Computed values

HSE06 run on LiCuSe (F-43m, no. 216) finished: crystal density = 4.963 g/cm^3, average nearest-neighbor distance = 2.532 Å, lattice constant a = 5.848 Å, ⟨d⟩ from the Se site to its 8 NNs = 2.532 Å
GGA-PBEsol run on WAu4 (R-3m) finished: ΔHf = 0.16 eV/atom
HSE06 run on KRbLi2ZrTe4 (P2, no. 3) finished: calculated band gap Eg = 2.30 eV
HSEsol run on stannite copper cadmium tin selenide (I-42m, no. 121), +4.5% strain applied along the [001] axis finished: calculated band gap Eg = 0.63 eV [measured: unstrained Cu2CdSnSe4 (stannite, I-42m): band gap = 0.9 eV (298 K)]
HSE06 run on NbB2 (P63/mmc) finished: wavenumber of the lowest-lying optical phonon at the Brillouin zone centre (negative if imaginary) = 122.9 cm^-1
GGA-PBEsol run on BaPt2Sn2 (I4/mmm, no. 139) (remark: without LO-TO splitting) finished: highest-frequency Γ mode without LO–TO splitting = 177 cm^-1
HSE06 run on ZrRh2Au (P4/mmm, no. 123), in the ZrRh2Cu lattice finished: density of states within about 0.2 eV of the Fermi energy = 0.622 states/eV per atom, ⟨vF⟩ = 4.173 10⁵ m/s
BEEF-vdW run on Ag4Cd2InGa (Cmmm) finished: volume = 20.4 Å³/atom
WC run on D022 titanium trialuminide finished: density of states within about 0.2 eV of the Fermi energy = 0.442 states/eV per atom, ⟨vF⟩ = 4.586 10⁵ m/s
vdW-DF-cx run on H2Mg2O3 (P-3m1, no. 164) finished: wavenumber of the lowest-lying optical phonon at the Brillouin zone centre (negative if imaginary) = 160.4 cm^-1
r2SCANh+SOC run on Sr4Ta2O9 (P63/m, no. 176) finished: calculated band gap Eg = 5.74 eV [measured: Sr4Ta2O9 (cubic): band gap = 4.81 eV (powder)]
SevenNet-l3i5+D3(BJ) (machine-learned potential) run on KGeF3 (P21/m, no. 11) finished: VRH shear modulus G = 7.70 GPa, Hill-averaged Young's modulus = 19.95 GPa, ν (Hill average) = 0.295, longitudinal wave velocity of the polycrystalline aggregate = 2.936 km/s, polycrystalline shear wave velocity = 1.582 km/s, elastic Debye temperature θD = 199.9 K
MACE-MPA-0 (machine-learned potential) run on ScPtRhZn (I-4m2, no. 119) finished: wavenumber of the lowest-lying optical phonon at the Brillouin zone centre (negative if imaginary) = 129.3 cm^-1
r²SCAN run on KTlSeS (Ima2, no. 46), +2.25% axial strain along [010] at fixed cross-section (remark: without LO-TO splitting) finished: highest-frequency Γ mode without LO–TO splitting = 270 cm^-1
r²SCAN run on Cu2Al3 (P-3m1, no. 164), +1% strain applied along the [11-20] axis (remark: without LO-TO splitting) finished: highest-frequency Γ mode without LO–TO splitting = 360 cm^-1
SOGGA run on SrCaAuSb (I-4m2, no. 119) finished: max. Γ phonon freq. (computed cell) = 191.2 cm^-1, formation energy referenced to the Fm-3m phases of Sr2AuSb and Ca2AuSb = 13.17 meV per atom